Computed values

compound; case; functional; remark; electronic energy of the singlet relative to the triplet [eV]
gaseous Si(OtBu)⁻; triplet, anion of: (tert-butoxo)silicon; r²SCAN-D4//ωB97X-D3(BJ); the singlet is spin-contaminated, so the true gap is probably about twice this; 0.15
gaseous MoOCl(NEtMe); name: chloro(ethylmethylamido)oxomolybdenum; B2GP-PLYP-D3(BJ)//ωB97X-D3(BJ); "the singlet is spin-contaminated, so the true gap may differ much; a ground state's spin is unsure"; 0.09
gaseous MoO(NH2)⁺; triplet, cation of: amidooxomolybdenum; PBE0-D3(BJ)//ωB97X-D3(BJ); the singlet is spin-contaminated, so the true gap is probably about twice this; 0.25
gaseous PdCl2; name: palladium dichloride; PBE0-D3(BJ)//ωB97X-D3(BJ); the singlet is spin-contaminated, so the true gap is probably about twice this; 0.14
gaseous TiI⁺; triplet, cation of: titanium monoiodide; ωB97M-V//ωB97X-D3(BJ); the singlet is spin-contaminated, so the true gap is probably about twice this; 0.41